Calculated properties

## Fe13Co3 intermetallic [P4/mmm, no. 123], (211) facet
r2SCAN meta-GGA results
surface energy: 2.7 J/m²

## gallium aluminum nitride (Ga3AlN4) [Pmn21, no. 31], (210) facet
r2SCAN meta-GGA results
surface energy: 2.0 J/m²

## SbTeBr [P3m1, no. 156], (11-20) facet
r2SCAN+rVV10 results
remark: perhaps lowered by a distortion
surface energy: 0.4 J/m²

## LiAlGeS4 [I-4, no. 82], (101) facet
r2SCAN meta-GGA results
remark: may be polar
surface energy: 0.7 J/m²

## SrMg3GeN4 [Cm, no. 8], (10-1) facet
r2SCAN meta-GGA results
remark: may be polar
surface energy: 1.3 J/m²

## rubidium potassium silver phosphide (RbK2Ag3P2) [R-3m, no. 166], (0001) facet
r2SCAN+rVV10 results
surface energy: 0.4 J/m²

## barium palladium phosphide (BaPd3P2) [C2/m, no. 12], (51-2) facet
r2SCAN meta-GGA results
remark: perhaps lowered by a distortion
surface energy: 0.8 J/m²

## Zr2Al3 intermetallic [Fdd2, no. 43], (011) facet
r2SCAN meta-GGA results
surface energy: 2.0 J/m²